Simulation summary

According to HISS, Bi incorporated on the Sb sublattice in Sc₂SbSe (space group P6̄m2, hexagonal) (1 in 12) has an electronic density of states near the Fermi level (within about 0.4 eV) of 0.335 states/eV per atom.

According to BEEF-vdW, In incorporated on the Ta sublattice (7-fold site) in Ta₃B₄ (space group Immm, orthorhombic) (1 in 15) has an electronic density of states near the Fermi level (within about 0.4 eV) of 0.251 states/eV per atom.

According to DFT-r2SCAN, a neutral Hf vacancy (site 1 of 4) in Hf4Zr2C3N3 (space group Pmm2) (24-atom cell) has an electronic density of states near the Fermi level (within about 0.4 eV) of 0.151 states/eV per atom.

At the optB88-vdW level, Cd incorporated on the Sb sublattice in famatinite Cu₃SbS₄ (space group I4̄2m, tetragonal) (1 in 4) shows an electronic density of states near the Fermi level (within about 0.4 eV) of 0.466 states/eV per atom.

At the MGGAC level, a neutral Zr vacancy in CrTi₂ZrN₄ (space group I4/mmm, tetragonal) (32-atom cell) shows an electronic density of states near the Fermi level (within about 0.4 eV) of 0.374 states/eV per atom, a spin polarization ratio near the Fermi energy of 8.64 % and a largest on-site spin moment of 2.702 μB.

According to r²SCAN+SOC, Br incorporated on the S sublattice in Ti₂InS (space group R3̄m, rhombohedral) (14.3% Br) has an electronic density of states near the Fermi level (within about 0.4 eV) of 0.831 states/eV per atom.

According to vdW-DF-cx, a neutral Mo interstitial in V₂ReMoS₈ (space group Pmm2, orthorhombic) (24-atom cell) has an electronic density of states near the Fermi level (within about 0.4 eV) of 0.352 states/eV per atom, a spin polarization ratio near the Fermi energy of -9.40 %, a total magnetization of the cell of 3.003 μB and a largest on-site spin moment of 1.965 μB.

According to HISS, Nb₆RhAu (space group Pm3̄, cubic) has an electronic density of states near the Fermi level (within about 0.4 eV) of 0.729 states/eV per atom.

According to r²SCAN+SOC, I substituting for Te (site 2 of 2) in Nb2Te (space group C2/m) (1 in 12) has an electronic density of states near the Fermi level (within about 0.4 eV) of 0.583 states/eV per atom.

According to DFT-PBEsol, Ni incorporated on the Cu sublattice (6-fold site) in SrPtCu₄ (space group P6̄m2, hexagonal) (1 in 24) has an electronic density of states near the Fermi level (within about 0.4 eV) of 0.324 states/eV per atom.

At the r²SCAN-L level, Cu3Al (space group P3m1) shows an electronic density of states near the Fermi level (within about 0.4 eV) of 0.304 states/eV per atom.

At the r²SCAN+SOC level, Pd₅Ag₇Sn₃Sb (space group Pm, monoclinic) shows an electronic density of states near the Fermi level (within about 0.4 eV) of 0.367 states/eV per atom.